Simulation summary

DFT-HSE06 run on AsO₂ in Pc finished: computed E_g (direct) = 5.15 eV, computed band gap in the presence of spin-orbit coupling = 4.95 eV
DFT-HSE06 run on Mn2P5O15 in P2/c finished: computed E_g (direct) = 0.16 eV
DFT-HSE06 run on PtBa₆S₅ in C2/m finished: computed E_g (direct) = 3.35 eV, computed band gap in the presence of spin-orbit coupling = 3.21 eV, computed SOC-corrected minimum direct gap = 3.25 eV
DFT-HSE06 run on Al₂Ca₂Se₅ in P-3m1 finished: computed E_g (direct) = 1.69 eV, computed band gap in the presence of spin-orbit coupling = 1.55 eV, computed SOC-corrected minimum direct gap = 1.55 eV
DFT-HSE06 run on In₄AtBr₃ in Cmmm finished: computed E_g (direct) = 1.26 eV, computed band gap in the presence of spin-orbit coupling = 1.05 eV, computed SOC-corrected minimum direct gap = 1.05 eV
DFT-HSE06 run on FeRaF₆ in C2/m finished: computed E_g (direct) = 2.03 eV, computed band gap in the presence of spin-orbit coupling = 1.92 eV
DFT-HSE06 run on Nb₂OF₈ in P2/c finished: computed E_g (direct) = 6.39 eV, computed band gap in the presence of spin-orbit coupling = 6.38 eV
DFT-HSE06 run on AlAgSiTe₄ in I-4 finished: computed E_g (direct) = 2.43 eV, computed band gap in the presence of spin-orbit coupling = 1.52 eV, computed SOC-corrected minimum direct gap = 2.19 eV